formula & case & theory & remark & sum of Al atomic spin populations [electrons] & sum of O atomic spin populations [electrons] & sum of Si atomic spin populations [electrons] \\
\hline
sapphire (alumina) & Vac$_\text{Al}$-Si$_\text{Al}$ complex, charge state +1, total spin 3/2, approximate point group C3 & r²SCAN on HSE06 geometries & the ground state is unsure & -0.04 & 3.04 & 0.00 \\